| Formula | Symmetry | System | Method | CBM depth below vacuum [eV] |
|---|---|---|---|---|
| GaAlNP | P3m1 | (11-20) surface, 7.0 Å film | DFT-r2SCAN | 3.80 |